Ca2Ni4AgSb3 (space group P-4m2, tetragonal), keeping the Ca2Pd4AgSb3 lattice / r2SCAN meta-GGA / avg. NN distance rNN: 2.790 Å / mean radius of the first coordination shell around the nickel site: 2.643 Å
V3Te2Se4 (space group Cm, monoclinic), ε = +2% along [010], all other strain components zero / r2SCAN+D3(BJ) / avg. NN distance rNN: 2.478 Å / distance from tellurium to the closest atom in its first coordination shell: 2.549 Å / maximum distance from Te to its first-shell neighbors: 2.761 Å
MgNi2Te3 (space group P6_322, hexagonal), +1.6% biaxial strain in (0001), no Poisson relaxation / r2SCAN meta-GGA / avg. NN distance rNN: 2.757 Å / distance from tellurium to the closest atom in its first coordination shell: 2.712 Å / maximum distance from Te to its first-shell neighbors: 2.847 Å
MgCd5Te6 (space group P3m1), on the lattice of MgZn5Te6 / r2SCAN meta-GGA / avg. NN distance rNN: 2.668 Å / average nearest-neighbor distance at the 4-coordinate Cd site: 2.683 Å
Ba2WO5 (space group Pnma, orthorhombic), strained +1.5% in shear between [001] and [100] / HSE06 hybrid DFT / avg. NN distance rNN: 2.087 Å / distance from barium to the closest atom in its first coordination shell: 2.589 Å / maximum distance from Ba to its first-shell neighbors: 3.004 Å
TlAgMnSnCl6 (space group R3, rhombohedral), keeping the TlAgMnSnBr6 lattice / r2SCAN meta-GGA / avg. NN distance rNN: 2.670 Å / mean radius of the first coordination shell around the chlorine site: 2.917 Å
RhCo3Ag3Cu (space group P-4m2), -2.25% biaxial strain in the (110) plane, other dimensions held / GGA-PBEsol / avg. NN distance rNN: 2.543 Å / distance from rhodium to the closest atom in its first coordination shell: 2.647 Å / maximum distance from Rh to its first-shell neighbors: 2.708 Å
MgRuCo2C (space group P4/mmm, tetragonal), +3% biaxial strain in (001), no Poisson relaxation / GGA-PBEsol / avg. NN distance rNN: 2.114 Å / distance from ruthenium to the closest atom in its first coordination shell: 1.987 Å / maximum distance from Ru to its first-shell neighbors: 1.987 Å
4H-Ge, strained +1.5% in shear between [0001] and [11-20] / r2SCAN meta-GGA / avg. NN distance rNN: 2.449 Å / distance from germanium to the closest atom in its first coordination shell: 2.449 Å / maximum distance from Ge to its first-shell neighbors: 2.474 Å
Y3RuPb3Ge2 (space group P-62m), on the lattice of Y3RuGa3Ge2 / r2SCAN meta-GGA / avg. NN distance rNN: 2.747 Å / average nearest-neighbor distance at the 6-coordinate Pb site: 2.804 Å
TaOsAgO6 (space group P312, trigonal), +2% biaxial strain in (0001), no Poisson relaxation / r2SCAN meta-GGA / avg. NN distance rNN: 2.013 Å / distance from silver to the closest atom in its first coordination shell: 2.418 Å / maximum distance from Ag to its first-shell neighbors: 2.418 Å
Ta4Mo3 (space group C2/m), +1% biaxial strain in the (001) plane, other dimensions held / r2SCAN meta-GGA / avg. NN distance rNN: 2.770 Å / distance from molybdenum to the closest atom in its first coordination shell: 2.754 Å / maximum distance from Mo to its first-shell neighbors: 2.863 Å